* bare (0001) surface of α-Al2O3, reaction SiMe2(NMe2)2 → SiMe2(NMe2)* + NMe2* (dissociative adsorption), 1.37 nm² slab cell: r²SCAN+rVV10 (remark: this method missed its lab check on barriers) activation barrier relative to the adsorbed state 0.47 eV, apparent barrier referenced to separated reactants -2.03 eV, activation energy of the reverse reaction 0.59 eV
* clean silicon (001) 2×1 surface under an equibiaxial in-plane strain of −1.5%, reaction PH3(g) → PH2* + H* (dissociative adsorption) at the two atoms of one dimer (bare Si and bare Si), 2.29 nm² slab cell: rev-vdW-DF2//r²SCAN+rVV10 (remark: not checked against measurements) adsorption energy before reaction (negative if bound) -1.14 eV, product energy referenced to the separated reactants -2.11 eV
* quartz-type germanium dioxide, germanium vacancy (V_Ge), charge -2, atom: Ge with 5 O at 1.80 to 1.91 Å and 1 Ge at 2.70 Å, 1.9 Å from the defect: r²SCAN ground-state Bader charge of Ge 2.50 e, Δq_Bader(Ge) relative to the pristine bulk -0.02 e
* amorphous In-Ga-Zn-O (In:Ga:Zn = 3:1:2), O atom (bonded to 2 In and 1 Zn at 1.89 to 2.12 Å), melt-quench model no. 2, without defects: r²SCAN (remark: such values missed their lab check; a learned potential made the glass) C_Q (e²qQ/h) of ¹⁷O 4.00 MHz, asymmetry parameter η of the electric field gradient tensor 0.31
* gaseous CoCl2Br, name: bromodichlorocobalt: binary-encounter-Bethe (BEB) theory on Hartree-Fock orbitals with an ωB97M-V threshold (remark: not checked against measurements; Hartree-Fock's electronic state may differ from DFT's) ionization rate constant K_iz for Maxwellian electrons at T_e = 2 eV 1.8e-16 m³/s, ionization rate constant K_iz for Maxwellian electrons at T_e = 3 eV 1.9e-15 m³/s, ionization rate constant K_iz for Maxwellian electrons at T_e = 5 eV 1.4e-14 m³/s, ionization rate constant K_iz for Maxwellian electrons at T_e = 10 eV 8.1e-14 m³/s
* CH3NH/β-Mo2N(001) (mixed Mo/N termination): rev-vdW-DF2 (remark: this method missed its lab check) E_f [CH4(g)/NH3(g)/H2(g) reference] -0.17 eV
* β-Si3N4(0001) with 6.0 Cl and 6.0 NH per nm², surface N atom (bonded to 3 Si; 3.2 Å below the surface's top heavy atom; one of 12 alike): r²SCAN ΔSCF on r²SCAN+rVV10 geometries (remark: its lab check passed, but had no case like this) N 1s BE (vs. E_vac, one-point calibration to experiment) 402.85 eV
* gas-phase reaction ZrF4 → ZrF3 + F: r²SCAN-D4//PBE0-D3(BJ) (remark: not checked against measurements) molar enthalpy of reaction at 298 K 650.8 kJ mol⁻¹
* aqueous conversion of [Cu(C3H4N2)(H2O)4]²⁺ (square pyramidal, doublet, ligand bound by 1 ring N, protonated at ring N) to [Cu(C3H4N2)(H2O)5]²⁺ (octahedral, doublet, ligand bound by 1 ring N, protonated at ring N), balanced by liquid water; ligand, in any protonation state: imidazole: r²SCAN-D4/SMD//B3LYP-D4 with no outer waters (remark: not checked against measurements) standard Gibbs free energy change at 25 °C -0.7 kJ mol⁻¹
* monoclinic hafnium oxide, boron in an interstitial position (B_i), overall spin moment 1 μB when the defect charge is +2, 0 μB when it is +1, metastable arrangement when it is +2: HSE06 + one-dimensional multiphonon theory (remark: one charge is never the lowest (negative U); other routes probably dominate; such values missed their lab check badly, and real capture can be far faster) direct multiphonon-emission cross section for conduction-band electron capture at 300 K, q = +2 4.1e-17 cm², direct multiphonon-emission cross section for conduction-band electron capture at 150 K, q = +2 1.4e-17 cm², direct multiphonon-emission cross section for conduction-band electron capture at 450 K, q = +2 1.4e-16 cm², electron capture coefficient C_n at 300 K by direct multiphonon capture, initial charge state +2 3.8e-10 cm³/s, apparent activation energy for thermally activated electron capture, from σ_n(T) near 300 K, capture at charge +2 0.07 eV
* polar orthorhombic (Pca21) Hf0.5Zr0.5O2 with Sc on 6.25% of the cation sites and Ta on 6.25% of the cation sites, fully relaxed Hf14Zr14Sc2Ta2O64 supercell, one special quasi-random structure: r²SCAN+rVV10 average Born effective charge of Sc 4.03 e, average Born effective charge of Hf 5.26 e, average Born effective charge of Zr 5.34 e, average Born effective charge of Ta 6.23 e, average Born effective charge of O -2.64 e
* reaction Ni(acac)2* → Ni(acac)* + acac* on Al/Ni-terminated NiAl(110), acac: acetylacetonate: rev-vdW-DF2 (remark: this method puts whole depositions too far uphill) reaction energy for separately adsorbed reactants and products -0.66 eV
* cubic diamond (carbon), boron–vacancy pair (V_C–B_C), charge-state-specific ground-state geometry: DD-r²SCAN (1+/0) level relative to the valence band maximum 0.79 eV, pressure coefficient of the (+1/0) transition level relative to the valence band maximum 1 meV/GPa, pressure coefficient of the depth of the (+1/0) charge transition level below the conduction band edge 4 meV/GPa
* cubic ruthenium aluminide (Pm-3m), germanium substitutional on ruthenium (Ge_Ru): PBEsol + defect scattering theory (remark: not checked against measurements) dρ_0/dc (c → 0) 7.27 μΩ cm per at.%
* silanol-terminated SiO2 (α-cristobalite, (101) face) with 4.9 single ≡Si–OH sites per nm², N atom (in C6H14NSi; bonded to 2 C and Si; accepting an H bond from O) of the adsorbed product of the step O-H* + SiMe3(NC4H8) → O-SiMe2(NC4H8)* + CH4, adsorption density 0.61 nm⁻²: PBEsol ΔSCF on r²SCAN+rVV10 geometries (remark: not checked against measurements; the product may have lower forms) core-level N 1s binding-energy shift (relative to N bonded to 2 C and Si in gaseous SiMe3(NC4H8)) 0.93 eV
* the aqueous cleavage of the Si-N bond of Si(NH2)3-N(SiH3)2 (a cluster model of silicon nitride) by H3PO4, 3 further explicit waters, etchant at 1 mol/L, associative path: ωB97M-V/SMD//B3LYP-D4 (remark: this method missed its lab check) relative electronic energy of the pre-reactive complex (separated reactants set to zero) -72.1 kJ mol⁻¹, electronic energy of the first transition state (Si-O bond formation) relative to the separated reactants -64.5 kJ mol⁻¹, electronic energy of intermediate 1 (adduct) referenced to the infinitely separated reactants -95.8 kJ mol⁻¹, E_el(TS2, 2 H transfers) − E_el(separated reactants) -74.4 kJ mol⁻¹, electronic energy of the adduct intermediate IM2 with respect to the separated reactants -155.4 kJ mol⁻¹, E_rel of TS3 (2 H transfers, electronic energy, zero at isolated reactants) -105.0 kJ mol⁻¹
* amorphous In-Ga-Zn-O (In:Ga:Zn = 1:2:1), O atom (bonded to 2 In and 1 Ga at 1.83 to 2.09 Å), melt-quench model no. 1, without defects: LAK on r²SCAN geometries (remark: such values missed their lab check; a learned potential made the glass) C_Q (e²qQ/h) of ¹⁷O 4.74 MHz
* wurtzite gallium nitride (P63mc), gallium vacancy complexed with an aluminum substitutional on gallium (V_Ga–Al_Ga), charge -2, spin 1/2, about C1 symmetry, nucleus: Ga with 4 N at 1.92 to 1.97 Å, 1.92 Å from the atom with the most spin: HSE06 (remark: the isotropic part lacks core polarization) ⁶⁹Ga A-tensor eigenvalue of least magnitude -100 MHz, ⁶⁹Ga A-tensor eigenvalue of intermediate magnitude -104 MHz, ⁶⁹Ga A-tensor eigenvalue of largest magnitude -104 MHz
* dissociative electron ionisation of an isolated AlH(NH2)2 molecule into Al(NH2)2⁺, atomic hydrogen and 2 outgoing electrons: ωB97M-V//ωB97X-D3(BJ) (remark: not checked against measurements) thermodynamic energy threshold E_thr at 0 K 10.30 eV
* dissociative electron ionisation of an isolated Ru(O)H2 molecule into Ru(O)H⁺, atomic hydrogen and 2 outgoing electrons: ωB97M-V//ωB97X-D3(BJ) (remark: not checked against measurements; a ground state's spin is unsure) thermodynamic energy threshold E_thr at 0 K 11.77 eV
* Ga2O3 in the amorphous state, Ga atom (bonded to 5 O; to 6 O without the defect; 2.26 Å from the defect) at an O vacancy holding one H (charge -1; as H on metal; the missing O was bonded to 4 Ga; nearest metals Ga at 1.9 Å, Ga at 2.1 Å, Ga at 2.2 Å, Ga at 2.3 Å and Ga at 3.2 Å): LAK on r²SCAN geometries (remark: such values missed their lab check; a learned potential made the glass; metals trap two of the electrons, and in HSE06 such forms are almost never as stable as charge +1) C_Q(⁷¹Ga) -19.8 MHz
* tetragonal (P42/nmc) phase of Hf0.5Zr0.5O2 doped with Zn on 9.38% of cation sites, with 4.69% of the O sites vacant for charge compensation, fully relaxed Zr15Hf14Zn3O61 supercell, one special quasi-random structure: r²SCAN+rVV10 (remark: the tetragonal cell is distorted, and is tetragonal only on average) average Born effective charge of Zn 2.36 e, average Born effective charge of Hf 5.20 e, average Born effective charge of Zr 5.28 e, average Born effective charge of O -2.61 e
* wurtzite polymorph of ZnO, -1% biaxial strain in the (0001) plane of the film: GGA-PBEsol (remark: not checked against measurements) a 3.197 Å, c lattice parameter 5.266 Å
* Si solute at the (11-24)[1-100] STGB in hcp Ru, interstitial solute, areal density 3.1 nm⁻²: r²SCAN minimum Si–Ru separation 2.30 Å, Q_Bader of solute Si 0.84 e, grain boundary expansion relative to the clean boundary, measured along the boundary normal 0.27 Å
* zinc-blende SiGe (F-43m), interstitial B, an ordered alloy, net spin 1 μB at charge 0 and 0 μB at charge -1, in a metastable form at charge 0: HSE06 (remark: one charge is never the lowest (negative U); such values missed their lab check) E(q = 0, R_eq of q = -1) − E(q = 0, R_eq of q = 0) 0.24 eV, Huang–Rhys factor for lattice relaxation after the charge-state change -1 → 0, evaluated in charge state 0 21, effective vibrational quantum ħΩ at charge 0 along the generalized coordinate Q between charge states 0 and -1 12 meV, E(q = -1, R_eq of q = 0) − E(q = -1, R_eq of q = -1) 0.33 eV, Huang–Rhys factor for lattice relaxation after the charge-state change 0 → -1, evaluated in charge state -1 25, effective vibrational quantum ħΩ at charge -1 along the generalized coordinate Q between charge states 0 and -1 13 meV
* CH3CCHCCH* → CH2CCHCCH* + H* on Mo(321): rev-vdW-DF2 (remark: not checked against measurements) reaction energy for separately adsorbed reactants and products -0.21 eV
* gas-phase dissociative electron attachment e⁻ + SiMe(NEt2) → SiMe + NEt2⁻: ωB97M-V//ωB97X-D3(BJ) (remark: not checked against measurements) thermodynamic energy threshold E_thr at 0 K 3.35 eV
* wurtzite Al0.75Sc0.25N with C on 4.17% of the anion sites and O on 4.17% of the anion sites, stress-free, one quasi-random Al36Sc12C2N44O2 cell: LDA longitudinal wave velocity along the c axis at constant electric displacement 8.96 km/s
* gas-phase dissociation Ni(MeCp)2⁺ → Ni(MeCp)⁺ + MeCp: ωB97M-V//ωB97X-D3(BJ) (remark: not checked against measurements; a ground state's spin is unsure) dissociation energy (T = 0 K) 3.83 eV
* SiClF3 adsorbed at the Ru/Si-terminated (110) face of CsCl-type RuSi: rev-vdW-DF2 (remark: this method missed its lab check on binding energies) harmonic Gibbs free energy of adsorption at 10 Pa and 200 °C 0.89 eV, harmonic Gibbs free energy of adsorption at 10 Pa and 300 °C 1.12 eV, harmonic Gibbs free energy of adsorption at 10 Pa and 400 °C 1.34 eV
* PF3* on Co/Si-terminated CoSi(100) with Si* preadsorbed at 15.4 nm⁻², simulation cell of 1.56 nm² in the surface plane: RPBE//rev-vdW-DF2 (remark: the same calculation in rev-vdW-DF2 missed its lab check on clean surfaces; the layer is metastable) E_ad (negative = bound) 0.10 eV
* polar Pca2_1 Hf0.5Zr0.5O2(001) slab between the (110) faces of two tungsten electrodes shorted together, 8 cation planes thick, ordered alloy, bcc W strained to fit the film, abrupt single-domain model, polarization counted from cubic fluorite, with 1/6 O removed for each outermost cation at its top interface, polarized away from the top interface: PBEsol on r²SCAN+rVV10 geometries (remark: not checked against measurements; includes any change in the interface's reconstruction) energy relative to the stoichiometric interface (O2 reference at 0 K, uncorrected) 4.11 eV per O removed